With CCSD(T)//ωB97X-D3(BJ), we obtain for gaseous CFCl2 (name: dichlorofluoromethyl radical) an adiabatic IE of 8.21 eV and an electron affinity (adiabatic) of 2.08 eV.

With r²SCAN, we obtain for an O atom (bonded to 4 Zn at 1.91 to 2.15 Å) in amorphous In-Ga-Zn oxide (In:Ga:Zn = 4:2:3) (defect-free, quenched sample 5) (remark: such values missed their lab check; a learned potential made the glass; the sign means little, as η is near 1) a NQCC C_Q for ¹⁷O of 2.42 MHz and a ηQ of 0.94.

With r2SCAN+rVV10, we obtain for N2O adsorbed on bare TiN(100) (coverage 0.86 per nm², intact) (remark: this method missed its lab check; at best metastable, as a reacted form is lower in r2SCAN+rVV10) an adsorption energy (negative if bound) of -1.26 eV.

With PBEsol on HSE06 geometries, we obtain for the (Al_Hf–Hᵢ) defect complex in baddeleyite-type HfO₂ (charge +1, spin 1/2, about C1 symmetry, nucleus: Hf with 7 O at 2.02 to 2.25 Å, 2.2 Å from the atom with the most spin) (remark: a lower, rearranged state exists; the isotropic part lacks core polarization) an A_iso(¹⁷⁷Hf) of -10.3 MHz and a dipolar ¹⁷⁷Hf hyperfine coupling constant T (A∥ = a_iso + 2T) of 0.63 MHz.

Calculations on gaseous YMe2(OH) (name: hydroxodimethylyttrium) with ωB97M-V//ωB97X-D3(BJ) yield a C 2p AO contribution to the ionized MO (vertical ionization) of 77 %, an Y 4d AO contribution to the ionized MO (vertical ionization) of 6 %, a C 2s AO contribution to the ionized MO (vertical ionization) of 6 % and an RMS radius of the vertically ionized orbital of 2.1 Å.

With PBE0-D3(BJ)//ωB97X-D3(BJ), we obtain for AsO(OH)⁻ formation through loss of neutral OH in DEA to gaseous AsO(OH)₂ (remark: not checked against measurements) a thermochemical reaction threshold ΔE(0 K) of 0.64 eV.

Calculations on the P-4m2 phase of Si₃Ge in which indium substitutes for 12.5% of the germanium atoms (1.5×10²¹ dopants per cm³) (atomically ordered alloy, neutral dopants on a regular lattice, r2SCAN cell of the dopant-free crystal, SOC off) with r²SCAN (remark: the same calculation in HSE06 missed its lab check; the mass is rough, as the band is strongly mixed) yield a m*h,opt of 0.381 m0 and an unscreened plasma energy ħω_p of 2.34 eV.

Calculations on wurtzite GaN with Li on 8.33% of the cation sites and Nb on 8.33% of the cation sites (stress-free, one quasi-random Ga40Li4Nb4N48 cell) with HSE06 (remark: not checked against measurements) yield a static relative permittivity εr normal to c at constant strain of 10.81 and a static dielectric constant along c at fixed strain of 15.75.

With r2SCAN on r2SCAN+rVV10 geometries, we obtain for a Mo atom (bonded to 2 O and 2 Cl, and to O of the surface) of intact adsorbed MoO2Cl2 on (OH + H)/Si₀.₅Ge₀.₅(100) (Si–OH and Ge–H on each dimer, alternate sides of the row) (coverage = 0.82/nm2) (remark: one random arrangement of the alloy; at best metastable, as a reacted form is lower) a ground-state QTAIM charge of Mo of 2.48 e.

Calculations on an O atom (bonded to 1 In, 1 Ga and 1 Zn; to 2 In, 1 Ga and 1 Zn without the defect; 2.66 Å from the defect) at an O vacancy (charge 0; the missing O was bonded to 1 In, 1 Ga and 1 Zn; nearest metals Ga at 1.4 Å, In at 1.8 Å, Zn at 2.0 Å, In at 3.6 Å and In at 3.8 Å) in In-Ga-Zn oxide (amorphous, 2:1:1 metal atomic ratio) with r²SCAN (remark: not checked against measurements; a learned potential made the glass; with the core hole its sign may differ) yield an initial-state O 1s core-level binding energy shift relative to the O average in the defect-free film of 0.03 eV and a ΔEB(O 1s, initial state) with respect to the same site in the defect-free cell of 0.31 eV.

Calculations on a K_Zr center in zirconium oxide (ZrO₂) (space group Pca2₁) with r²SCAN (remark: this charge state isn't settled) yield an on-site magnetic moment of K in the 0 charge state, integrated over the PAW sphere of 0.01 Bohr magnetons.

Calculations on the reaction Rh(cyclo[C(CHCH3)CHCHCHCH])* → Rh* + cyclo[C(CHCH3)CHCHCHCH]* on Rh(111) with harmonic transition-state theory on optB88-vdW//rev-vdW-DF2 (remark: the same calculation in rev-vdW-DF2 missed its lab check on barriers) yield a log10 of the rate constant of the forward reaction in s⁻¹ at 200 °C of 9.7, a log10 of the rate constant of the forward reaction in s⁻¹ at 300 °C of 10.2, a log10 of the rate constant of the forward reaction in s⁻¹ at 400 °C of 10.6 and a log10(k_rev/s⁻¹) at 300 °C, per site at unit coverages of 9.6.